Relaxed structures from a DFT study of interstitial F near the interface of amorphous HfO2 on amorphous InGaZn4O7

They can include metastable forms and reference structures, such as a clean host or a free molecule. Learned potentials proposed many of the starting structures, and made any amorphous part.

A periodic cell (FGa11Hf40In11O157Zn44, charge -1), relaxed in r2SCAN:
264
Lattice="11 0 0 0 11 0 0 0 26.5684" pbc="T T T"
O 4.381 8.607 0.143
O 10.942 7.101 0.54
O 2.94 6.467 0.68
In 1.465 2.494 0.852
O 6.775 8.957 0.906
O 9.717 9.482 0.864
Zn 7.34 7.097 1.096
Zn 0.154 10.768 1.064
O 6.188 5.536 1.305
Zn 5.918 1.773 1.405
O 1.279 4.456 1.478
Zn 2.864 8.35 1.484
O 1.869 9.952 1.461
O 5.174 10.965 1.513
In 7.995 10.498 1.575
O 10.868 1.548 2.03
Zn 4.447 6.01 1.963
Zn 3.332 0.048 2.139
Zn 10.184 7.919 2.163
O 7.809 1.425 2.309
O 2.635 1.843 2.469
O 5.419 3.233 2.538
Zn 5.54 9.14 2.502
O 8.935 4.112 2.614
Zn 6.953 4.346 2.672
O 8.441 7.233 2.747
Ga 9.31 2.347 2.767
O 4.259 7.788 2.871
Zn 1.504 5.179 3.208
O 3.482 5.4 3.582
O 0.142 6.526 3.604
O 7.065 9.943 3.572
Zn 0.994 1.827 3.727
In 3.767 3.202 3.711
O 10.248 9.183 3.894
O 4.014 10.593 3.99
In 9.097 5.683 4.078
Zn 5.821 0.236 4.379
O 1.754 3.515 4.416
Zn 8.215 8.631 4.373
O 9.954 1.876 4.507
O 2.204 8.373 4.481
O 7.162 4.841 4.584
Ga 3.625 7.028 4.609
Ga 0.426 7.974 4.73
Zn 10.112 10.934 4.741
O 5.078 2.058 4.99
O 1.256 0.274 5.083
Ga 2.754 10.029 5.135
Zn 6.43 3.341 5.47
O 8.339 7.182 5.606
O 5.113 7.368 5.658
O 10.116 4.958 5.811
Zn 1.107 4.681 5.891
Zn 9.576 3.077 6.106
O 2.444 6.135 6.139
Zn 6.597 6.122 6.058
O 8.969 10.428 6.21
O 6.042 10.86 6.383
O 0.16 7.941 6.539
Ga 1.183 1.332 6.641
Zn 4.686 1.344 6.73
Zn 5.446 8.974 6.681
O 7.799 2.401 6.763
O 5.409 4.507 6.79
O 3.347 9.433 6.81
O 0.473 2.986 6.87
Ga 7.713 0.493 7.003
O 2.869 1.065 7.322
In 9.535 6.584 7.274
Zn 3.777 5.324 7.361
Zn 10.338 9.582 7.416
Zn 2.071 7.671 7.503
O 0.156 0.341 7.79
O 7.724 5.487 7.838
O 6.491 8.311 8.252
In 6.581 3.672 8.416
Ga 2.763 10.44 8.397
O 5.161 2.084 8.457
Zn 0.696 3.907 8.641
O 2.63 4.22 8.618
O 10.686 5.541 8.696
O 9.499 8.364 8.713
O 7.602 0.24 8.839
O 3.541 6.869 8.773
O 1.502 9.125 8.752
Zn 3.318 2.449 9.195
Zn 4.752 8.268 9.292
Zn 5.741 0.508 9.49
Ga 0.404 0.922 9.539
In 6.898 6.47 9.477
O 4.284 10.124 9.459
In 7.893 9.274 9.82
O 2.261 0.803 9.85
O 10.946 2.629 9.863
O 5.522 4.965 9.861
In 3.473 5.358 10.332
In 0.136 8.901 10.346
O 7.376 3.105 10.387
Ga 10.37 5.906 10.447
O 10.295 10.838 10.452
Zn 8.149 1.346 10.574
O 8.492 6.06 10.819
O 6.16 7.998 10.756
O 0.776 6.999 10.928
O 3.569 3.317 10.979
O 5.259 1.103 11.246
Zn 5.525 3.08 11.401
O 7.578 10.666 11.402
O 9.276 8.602 11.458
In 3.495 10.872 11.467
Zn 8.436 4.22 11.617
Zn 10.809 2.682 11.801
O 10.432 4.596 11.765
O 1.733 9.707 11.896
O 3.815 6.704 12.058
Zn 2.176 7.816 12.135
Zn 9.363 10.515 12.198
O 9.125 1.778 12.293
Ga 5.263 7.867 12.401
Zn 2.748 2.545 12.484
F 2.019 4.817 12.465
Zn 8.371 7.283 12.494
O 4.742 9.607 12.617
Zn 6.271 10.933 12.799
O 1.014 1.825 13.032
O 5.173 3.992 13.205
Zn 0.299 5.606 13.243
O 3.706 0.947 13.436
O 6.599 7.047 13.374
O 8.197 4.184 13.583
Zn 1.092 10.871 13.63
Zn 3.584 5.112 13.705
O 1.364 7.241 13.779
O 6.577 1.651 13.871
Ga 8.299 2.345 13.866
O 9.603 6.681 13.922
O 10.202 10.071 13.863
Zn 6.496 5.112 13.964
Zn 10.726 8.243 14.331
O 7.071 9.649 14.34
O 2.958 3.219 14.398
Zn 4.101 10.239 14.596
Hf 4.821 2.246 14.715
O 10.866 4.285 14.754
O 4.481 8.208 14.836
O 2.167 9.802 14.917
Hf 1.126 2.742 15.024
O 9.288 1.58 15.217
Hf 8.696 10.399 15.338
Hf 9.223 5.299 15.421
Hf 2.539 7.757 15.428
O 3.041 5.786 15.465
Hf 6.488 7.933 15.482
O 7.215 5.958 15.625
O 0.948 0.939 15.682
O 4.753 0.668 16.024
O 5.075 3.767 16.076
O 8.473 8.384 16.07
O 0.602 7.991 16.168
O 8.146 3.805 16.274
O 7.519 0.485 16.582
O 10.204 10.062 16.607
O 1.849 3.354 16.844
Hf 1.27 10.321 16.879
O 5.286 6.493 17.07
O 5.887 9.075 17.058
Hf 8.713 2.093 17.238
Hf 3.384 4.691 17.161
O 9.771 6.075 17.19
O 2.851 8.785 17.226
Hf 6.551 4.741 17.404
Hf 10.035 8.099 17.443
Hf 5.825 0.062 17.687
O 1.927 0.707 18.131
O 10.23 3.544 18.077
Hf 4.433 7.917 18.193
O 10.12 1.058 18.325
O 7.217 2.858 18.357
O 2.936 6.243 18.388
Hf 0.891 2.32 18.526
O 4.861 4.256 18.544
O 0.253 9.423 18.655
O 7.638 5.824 18.786
O 8.693 8.668 18.916
O 7.455 0.266 19.04
O 4.699 9.873 18.98
O 5.056 1.48 19.225
Hf 9.53 5.119 19.215
O 2.284 3.793 19.275
O 0.292 6.868 19.391
Hf 9.334 10.604 19.576
O 5.586 7.414 19.846
Hf 4.154 3.213 20.116
Hf 1.815 5.665 20.138
Hf 7.178 1.975 20.326
Hf 7.619 7.672 20.292
O 8.617 3.635 20.399
Hf 1.022 8.747 20.369
O 0.603 1.989 20.531
O 2.36 10.294 20.57
Hf 4.318 10.95 20.572
O 2.706 7.566 20.699
O 10.911 4.667 20.756
O 8.956 1.114 20.861
O 8.957 6.409 20.954
O 5.87 3.394 21.132
O 10.848 10.329 21.067
O 3.305 1.647 21.214
O 3.567 5.003 21.225
O 8.322 9.505 21.297
O 6.128 0.505 21.445
Hf 9.987 2.732 21.58
Hf 4.658 7.354 21.684
Hf 1.551 0.696 21.848
O 4.678 9.424 21.909
O 10.935 7.977 22.075
O 6.681 7.969 22.164
O 1.379 5.912 22.344
Hf 10.192 5.89 22.492
O 7.837 2.516 22.686
O 5.736 5.866 22.658
Hf 6.569 10.022 22.716
Hf 9.856 9.85 22.851
O 10.811 1.14 22.956
O 1.717 3.241 22.967
Hf 6.526 4.049 22.985
O 1.625 9.716 23.024
O 10.281 3.926 23.217
Hf 2.94 4.663 23.168
O 3.556 7.253 23.389
O 8.259 5.467 23.45
Hf 1.532 7.705 23.453
O 4.609 3.464 23.641
O 8.257 10.864 23.574
O 2.328 0.981 23.801
O 8.821 8.238 23.776
Hf 7.083 7.058 24.096
O 5.705 0.576 24.24
Hf 0.523 2.451 24.494
O 10.95 6.708 24.475
O 6.045 8.874 24.511
Hf 7.742 1.495 24.657
O 10.754 9.664 24.741
Hf 4.041 1.862 24.852
Zn 9.122 4.127 24.914
O 2.454 5.645 24.89
O 7.167 3.564 24.986
Hf 1.819 10.412 25.021
O 9.526 2.078 25.121
O 5.577 6.101 25.266
O 2.124 8.389 25.287
Hf 3.888 7.146 25.495
O 2.381 2.897 25.591
Hf 9.838 8.078 25.635
O 10.967 4.092 25.746
O 3.647 0.008 25.77
O 8.178 6.978 25.903
O 0.797 0.867 26.059
Hf 5.548 10.169 26.063
O 7.269 0.385 26.325
Zn 5.888 4.381 26.274
O 5.09 2.583 26.372
Hf 1.08 5.622 26.415

A periodic cell (FGa11Hf40In11O157Zn44, net moment 1 μB), relaxed in r2SCAN:
264
Lattice="11 0 0 0 11 0 0 0 26.5684" pbc="T T T"
O 4.414 8.623 0.057
O 2.968 6.474 0.622
O 10.955 7.134 0.567
In 1.455 2.562 0.846
O 6.782 8.996 0.885
O 9.712 9.512 0.898
Zn 0.119 10.831 1.045
Zn 7.336 7.134 1.121
O 6.171 5.571 1.308
Zn 2.861 8.4 1.323
O 1.88 10.014 1.295
O 5.17 0.013 1.487
Zn 5.865 1.838 1.45
O 1.302 4.523 1.483
In 7.985 10.546 1.582
Zn 4.397 5.98 1.939
O 10.83 1.61 2.018
Zn 3.311 0.096 2.097
Zn 10.158 7.94 2.205
O 7.761 1.484 2.305
O 2.595 1.884 2.483
Zn 5.547 9.203 2.461
O 5.315 3.317 2.554
O 8.869 4.153 2.687
Zn 6.89 4.381 2.707
Ga 9.269 2.389 2.786
O 8.409 7.282 2.791
O 4.245 7.851 2.751
Zn 1.446 5.213 3.245
O 7.046 9.984 3.558
Zn 0.956 1.881 3.718
O 3.423 5.506 3.65
O 0.088 6.522 3.679
In 3.698 3.251 3.772
O 10.289 9.188 3.916
O 3.973 10.552 3.928
In 8.987 5.738 4.144
Zn 5.76 0.254 4.353
Ga 3.72 7.208 4.448
O 9.944 1.894 4.517
O 1.688 3.57 4.466
Zn 8.196 8.74 4.499
O 7.038 4.87 4.626
O 2.203 8.356 4.634
Zn 10.152 10.953 4.725
Ga 0.404 7.955 4.802
O 4.981 2.057 5.013
O 1.27 0.338 5.088
Ga 2.744 10.078 5.157
Zn 6.346 3.336 5.503
O 8.181 7.213 5.675
O 5.046 7.423 5.67
O 9.956 4.977 5.888
Zn 0.953 4.683 5.974
Zn 9.515 3.077 6.129
Zn 6.46 6.113 6.112
O 8.878 10.377 6.074
O 6.027 10.88 6.327
Ga 1.141 1.403 6.64
O 2.156 6.014 6.645
O 10.947 7.92 6.569
O 7.746 2.416 6.737
Zn 5.392 9.015 6.738
Zn 4.627 1.261 6.753
O 3.436 9.716 6.837
Ga 7.688 0.501 6.925
O 5.339 4.446 6.879
O 0.386 3.022 6.972
O 2.798 1.224 7.414
In 9.333 6.59 7.355
Zn 10.163 9.585 7.389
Zn 3.73 5.306 7.477
O 0.041 0.34 7.682
Zn 1.501 7.364 7.858
O 7.544 5.537 7.998
O 6.409 8.469 8.33
Ga 2.63 10.462 8.398
O 5.205 1.984 8.492
In 6.562 3.622 8.471
O 7.715 0.261 8.733
O 1.377 9.113 8.739
Zn 0.679 3.995 8.765
O 10.693 5.705 8.76
O 9.412 8.416 8.795
O 2.638 4.118 8.947
O 4.364 6.643 8.869
Zn 3.312 2.33 9.208
Ga 0.218 0.975 9.411
Zn 4.649 8.449 9.391
Zn 5.754 0.527 9.585
In 6.492 6.451 9.579
O 4.149 10.264 9.569
O 2.007 0.733 9.808
O 10.725 2.654 9.812
In 7.681 9.338 9.811
F 1.983 6.861 9.915
O 5.438 4.661 10.211
In 10.932 9.002 10.337
Zn 8.32 1.286 10.415
O 7.427 3.014 10.403
O 10.104 10.943 10.41
In 3.446 5.436 10.458
Ga 10.158 6.001 10.485
O 8.287 6.124 10.85
O 5.993 8.069 10.888
O 6.853 0.027 11.081
O 4.039 2.001 11.093
Zn 5.636 3.156 11.467
O 0.033 7.279 11.455
O 8.807 8.974 11.547
In 3.268 10.939 11.47
Zn 8.362 4.269 11.587
O 10.367 4.569 11.681
Zn 10.731 2.643 11.768
O 1.595 9.695 11.886
Zn 1.989 7.768 12.021
O 2.283 4.586 12.098
O 3.751 6.821 12.182
O 9.088 1.588 12.333
Zn 2.676 2.69 12.314
Zn 9.409 10.646 12.296
Zn 8.303 7.391 12.502
Ga 5.145 7.973 12.607
O 4.687 9.825 12.65
O 1.011 1.77 12.925
Zn 6.451 10.753 12.928
Zn 0.534 5.414 13.031
O 5.145 3.959 13.233
O 6.55 7.047 13.429
O 3.64 0.859 13.529
O 8.165 4.09 13.534
Zn 3.511 5.151 13.569
Zn 1.063 10.784 13.665
O 6.533 1.607 13.77
O 1.414 7.057 13.759
Ga 8.276 2.268 13.886
Zn 6.492 5.117 13.913
O 9.483 6.649 13.902
O 10.226 9.931 13.898
Zn 10.757 8.059 14.247
O 2.967 3.007 14.328
O 7.166 9.594 14.315
O 10.918 4.211 14.589
Hf 4.852 2.261 14.732
O 4.528 8.189 14.715
Zn 4.114 10.193 14.687
O 2.201 9.676 14.867
Hf 1.098 2.612 14.957
O 9.345 1.523 15.197
Hf 9.264 5.21 15.3
O 3.109 5.676 15.419
Hf 2.573 7.651 15.391
Hf 8.774 10.288 15.401
Hf 6.539 7.822 15.531
O 0.967 0.789 15.575
O 7.246 5.859 15.605
O 4.785 0.637 16
O 5.078 3.713 16.093
O 0.651 7.9 16.126
O 8.471 8.326 16.136
O 8.163 3.716 16.208
O 7.55 0.451 16.544
O 1.843 3.26 16.749
O 10.264 9.955 16.673
Hf 1.327 10.217 16.853
O 5.381 6.558 17.01
O 5.88 9.089 17.015
O 9.794 5.977 17.073
Hf 8.734 2.055 17.237
Hf 3.368 4.609 17.151
O 2.924 8.745 17.15
Hf 6.613 4.722 17.383
Hf 10.137 7.962 17.475
Hf 5.859 0.05 17.672
O 10.261 3.486 18.048
O 1.95 0.654 18.063
Hf 4.474 7.918 18.179
O 10.169 1.003 18.297
O 7.26 2.874 18.349
O 2.955 6.228 18.304
Hf 0.916 2.264 18.494
O 4.896 4.292 18.515
O 0.43 9.285 18.645
O 7.702 5.824 18.735
O 8.79 8.649 18.923
O 7.501 0.292 19.01
O 4.723 9.875 18.973
O 5.089 1.488 19.193
O 2.325 3.795 19.156
Hf 9.597 5.101 19.161
O 0.206 6.704 19.212
Hf 9.352 10.596 19.578
O 5.635 7.406 19.823
Hf 4.197 3.23 20.085
Hf 1.82 5.659 20.064
Hf 7.227 2.005 20.331
Hf 7.673 7.66 20.273
O 8.667 3.641 20.389
Hf 1.117 8.827 20.418
O 0.653 1.991 20.501
O 2.74 7.552 20.608
O 2.417 10.337 20.617
Hf 4.38 10.984 20.564
O 10.963 4.647 20.739
O 8.998 1.131 20.843
O 8.988 6.385 20.936
O 10.883 10.361 21.049
O 5.9 3.425 21.104
O 3.359 1.68 21.203
O 3.533 4.955 21.187
O 8.357 9.517 21.282
O 6.181 0.524 21.427
Hf 10.039 2.75 21.561
Hf 4.701 7.38 21.663
Hf 1.599 0.758 21.879
O 4.742 9.439 21.876
O 10.969 7.974 22.048
O 6.732 7.963 22.141
O 1.398 5.925 22.314
Hf 10.212 5.896 22.474
O 5.729 5.881 22.626
O 7.84 2.539 22.659
Hf 6.645 10.018 22.679
O 1.699 3.183 22.906
Hf 9.929 9.876 22.868
O 10.833 1.151 22.952
Hf 6.53 4.073 22.977
O 1.576 9.726 23.038
Hf 2.907 4.624 23.125
O 10.298 3.946 23.209
O 8.274 5.489 23.442
O 3.575 7.338 23.356
Hf 1.54 7.697 23.47
O 8.306 10.893 23.543
O 4.607 3.48 23.618
O 2.362 0.976 23.822
O 8.863 8.268 23.778
Hf 7.13 7.087 24.095
O 5.733 0.621 24.236
Hf 0.519 2.464 24.504
O 10.955 6.726 24.49
O 6.106 8.914 24.471
Hf 7.756 1.509 24.635
O 2.445 5.687 24.817
O 10.757 9.714 24.791
Hf 4.065 1.89 24.862
Zn 9.133 4.149 24.905
O 7.177 3.58 24.969
O 9.539 2.11 25.112
Hf 1.838 10.427 25.07
O 5.616 6.112 25.233
O 2.123 8.392 25.301
Hf 3.925 7.146 25.435
O 2.39 2.946 25.566
Hf 9.85 8.115 25.664
O 3.679 0.04 25.771
O 10.983 4.119 25.753
O 8.186 7.019 25.917
Hf 5.586 10.203 26.028
O 0.808 0.923 26.059
O 7.315 0.392 26.296
Zn 5.923 4.411 26.272
O 5.101 2.627 26.383
Hf 1.092 5.669 26.393

A periodic cell (FGa11Hf40In11O157Zn44, charge -1), relaxed in r2SCAN:
264
Lattice="11 0 0 0 11 0 0 0 26.5684" pbc="T T T"
O 4.395 8.615 0.131
O 10.96 7.112 0.559
O 2.963 6.467 0.663
In 1.467 2.512 0.857
O 6.778 8.963 0.908
O 9.725 9.487 0.886
Zn 7.357 7.107 1.118
Zn 0.155 10.784 1.053
O 6.184 5.551 1.313
Zn 5.897 1.798 1.437
Zn 2.869 8.363 1.446
O 1.876 9.966 1.439
O 1.294 4.477 1.49
O 5.181 10.98 1.509
In 7.994 10.506 1.584
O 10.86 1.566 2.025
Zn 4.433 6 1.979
Zn 3.333 0.058 2.142
Zn 10.206 7.925 2.206
O 7.797 1.442 2.309
O 2.63 1.854 2.481
Zn 5.542 9.142 2.503
O 5.381 3.265 2.558
O 8.909 4.117 2.665
Zn 6.931 4.361 2.691
Ga 9.301 2.352 2.784
O 8.45 7.253 2.772
O 4.241 7.799 2.86
Zn 1.481 5.172 3.241
O 3.46 5.426 3.631
O 7.07 9.945 3.566
Zn 0.99 1.838 3.725
O 0.136 6.514 3.661
In 3.744 3.21 3.756
O 10.299 9.155 3.942
O 4.013 10.547 3.972
In 9.053 5.707 4.116
Zn 5.809 0.224 4.371
O 9.97 1.865 4.513
O 1.728 3.519 4.451
Zn 8.236 8.691 4.453
O 7.101 4.868 4.608
Ga 3.642 7.068 4.598
O 2.209 8.354 4.605
Zn 10.181 10.928 4.737
Ga 0.43 7.925 4.829
O 5.045 2.03 5.001
O 1.3 0.307 5.096
Ga 2.774 10.04 5.172
Zn 6.402 3.324 5.454
O 8.281 7.194 5.648
O 5.087 7.397 5.676
O 10.049 4.955 5.845
Zn 1.044 4.668 5.943
Zn 9.575 3.067 6.12
Zn 6.513 6.12 6.086
O 8.938 10.389 6.121
O 2.355 6.064 6.311
O 6.064 10.858 6.357
O 0.084 7.883 6.624
Ga 1.202 1.362 6.654
O 7.792 2.421 6.718
Zn 5.403 8.99 6.74
Zn 4.694 1.282 6.755
O 5.345 4.413 6.806
Ga 7.726 0.508 6.943
O 0.444 2.987 6.942
O 3.414 9.612 6.865
In 9.415 6.564 7.33
O 2.871 1.175 7.404
Zn 3.746 5.239 7.423
Zn 10.226 9.541 7.382
O 0.173 0.257 7.724
Zn 1.971 7.449 7.78
O 7.5 5.586 7.905
O 6.438 8.424 8.329
In 6.574 3.669 8.411
Ga 2.693 10.463 8.444
O 5.261 2.012 8.48
Zn 0.655 3.966 8.743
O 3.845 6.862 8.708
O 7.764 0.302 8.756
O 2.639 4.09 8.81
O 10.274 5.335 8.77
O 9.454 8.387 8.791
O 1.555 9.05 8.873
Zn 3.337 2.34 9.191
Zn 4.683 8.437 9.392
Ga 0.271 0.936 9.451
F 1.459 6.355 9.509
Zn 5.758 0.584 9.636
In 6.66 6.48 9.589
O 4.223 10.29 9.589
O 2.069 0.753 9.832
O 10.739 2.606 9.823
In 7.727 9.378 9.796
O 5.344 4.855 10.028
In 3.269 5.538 10.348
In 10.989 8.969 10.317
Zn 8.28 1.385 10.425
O 7.377 3.135 10.394
O 10.145 10.886 10.403
Ga 10.236 5.976 10.466
O 6.03 8.03 10.835
O 8.343 6.153 10.892
O 4.08 2.093 11.038
O 6.888 0.045 11.094
Zn 5.569 3.364 11.361
O 0.136 7.259 11.444
O 8.818 8.958 11.539
In 3.336 10.988 11.525
Zn 8.395 4.306 11.621
O 10.391 4.581 11.716
Zn 10.768 2.667 11.77
O 1.596 9.798 11.938
O 2.288 4.612 12.044
O 3.668 6.918 12.037
Zn 2.003 7.934 12.174
O 9.086 1.624 12.291
Zn 9.409 10.658 12.251
Zn 2.734 2.693 12.37
Zn 8.282 7.41 12.527
Ga 5.14 7.952 12.514
O 4.704 9.743 12.599
Zn 6.382 10.778 12.931
O 1.013 1.842 12.971
Zn 0.555 5.47 13.03
O 5.135 4.018 13.169
O 6.495 7.048 13.416
O 3.699 0.947 13.464
O 8.168 4.125 13.56
Zn 3.463 5.141 13.578
Zn 1.048 10.881 13.687
O 6.534 1.622 13.785
O 1.399 7.105 13.814
Ga 8.259 2.294 13.851
O 9.474 6.706 13.925
O 10.207 9.989 13.884
Zn 6.468 5.109 13.965
Zn 10.74 8.125 14.277
O 7.13 9.605 14.303
O 2.942 3.227 14.385
O 10.926 4.297 14.627
Zn 4.07 10.271 14.602
Hf 4.794 2.248 14.665
O 4.485 8.232 14.766
O 2.171 9.742 14.9
Hf 1.127 2.715 14.973
O 9.298 1.547 15.177
Hf 9.266 5.273 15.334
O 3.12 5.767 15.426
Hf 2.567 7.724 15.442
Hf 8.725 10.344 15.361
Hf 6.481 7.86 15.515
O 0.964 0.882 15.605
O 7.24 5.908 15.611
O 4.754 0.705 16.023
O 5.098 3.77 16.042
O 8.438 8.376 16.127
O 8.183 3.776 16.239
O 0.618 7.985 16.153
O 7.521 0.48 16.543
O 10.215 10.037 16.635
O 1.833 3.325 16.81
Hf 1.282 10.287 16.857
O 5.363 6.569 17.029
O 5.854 9.109 17.017
Hf 3.391 4.639 17.1
O 9.801 6.044 17.124
Hf 8.722 2.078 17.218
O 2.871 8.778 17.222
Hf 6.59 4.727 17.373
Hf 10.06 8.056 17.442
Hf 5.833 0.075 17.662
O 1.929 0.697 18.086
O 10.249 3.53 18.059
Hf 4.454 7.932 18.197
O 10.14 1.052 18.307
O 7.235 2.862 18.334
O 2.958 6.219 18.311
Hf 0.903 2.309 18.513
O 4.878 4.269 18.504
O 0.294 9.399 18.651
O 7.676 5.815 18.752
O 8.732 8.662 18.924
O 7.486 0.281 19.009
O 4.723 9.882 18.979
O 5.079 1.489 19.213
O 2.306 3.786 19.239
Hf 9.562 5.112 19.183
O 0.289 6.842 19.342
Hf 9.356 10.602 19.564
O 5.623 7.415 19.835
Hf 4.181 3.225 20.087
Hf 1.844 5.667 20.082
Hf 7.203 1.981 20.312
Hf 7.65 7.675 20.295
O 8.644 3.631 20.378
Hf 1.054 8.757 20.364
O 0.623 1.988 20.522
O 2.753 7.568 20.611
O 2.385 10.299 20.57
Hf 4.346 10.964 20.567
O 10.939 4.664 20.739
O 8.976 1.113 20.851
O 8.978 6.398 20.94
O 5.892 3.405 21.113
O 10.872 10.333 21.059
O 3.324 1.661 21.196
O 3.578 5.005 21.193
O 8.343 9.509 21.294
O 6.157 0.511 21.434
Hf 10.005 2.734 21.57
Hf 4.682 7.367 21.67
Hf 1.574 0.704 21.844
O 4.703 9.434 21.9
O 10.95 7.981 22.068
O 6.703 7.972 22.162
O 1.403 5.938 22.316
Hf 10.221 5.886 22.466
O 5.739 5.872 22.646
O 7.858 2.529 22.673
Hf 6.595 10.028 22.712
Hf 9.881 9.861 22.852
O 10.835 1.147 22.951
O 1.742 3.26 22.971
Hf 6.542 4.059 22.973
O 1.634 9.72 23.024
Hf 2.963 4.685 23.144
O 10.303 3.934 23.206
O 8.276 5.48 23.439
O 3.562 7.27 23.366
Hf 1.532 7.708 23.467
O 4.626 3.476 23.635
O 8.28 10.883 23.561
O 2.349 0.993 23.797
O 8.831 8.262 23.791
Hf 7.108 7.068 24.098
O 5.726 0.59 24.235
Hf 0.545 2.463 24.49
O 10.957 6.715 24.483
O 6.057 8.883 24.504
Hf 7.758 1.503 24.656
O 10.774 9.668 24.749
Hf 4.06 1.881 24.855
Zn 9.143 4.138 24.9
O 2.46 5.665 24.87
O 7.184 3.576 24.975
Hf 1.838 10.425 25.023
O 9.545 2.093 25.11
O 5.596 6.107 25.256
O 2.143 8.4 25.291
Hf 3.909 7.155 25.478
O 2.401 2.905 25.602
O 10.989 4.102 25.747
Hf 9.85 8.089 25.652
O 3.667 0.021 25.765
O 8.19 6.987 25.913
O 0.811 0.881 26.056
Hf 5.566 10.18 26.06
O 7.301 0.374 26.311
Zn 5.913 4.396 26.272
O 5.118 2.595 26.374
Hf 1.097 5.636 26.417
